Simulation summary

[r²SCAN+rVV10] ThTe2 in P-62m: magnetic moment per atom = 0.00 μB/atom
[PBE] ordered Na0.2Li0.8 in R-3m: atomic volume = 23.6 Å³/atom
[r2SCAN] NaBiTe2 in R-3m: electronic contribution to the dielectric constant = 11.96
[r2SCAN] ScSbF6 in R-3: compression modulus = 8 GPa
[HSE06] PbTiF6 in R-3: theoretical minimum vertical gap between the valence and conduction bands = 6.08 eV
[HSE06] Rb3TlF6 in P21/c: theoretical minimum vertical gap between the valence and conduction bands = 5.92 eV
[isotropic Eliashberg theory in PBEsol] SrPtGe in P213: superconducting transition temperature from isotropic Eliashberg theory = 0.0 K
[r2SCAN] orthorhombic ZnGeN2: volumetric mass density = 6.07 g/cm³, energy relative to competing phases = -229 meV/atom, cohesive energy per atom = 4.07 eV atom⁻¹